Within r2SCAN + T-matrix and Boltzmann transport, a Ni_{Si} center in 3C-SiC (charge +2, no free-carrier scattering, 1e20 defects/cm³) (remark: this method missed its lab check on dopants that give free carriers; the defect's scattering is probably a little low; may not be converged in the phonon mesh) is found to have a κL (300 K, defect IFC perturbation only) of 322 W m-1 K-1.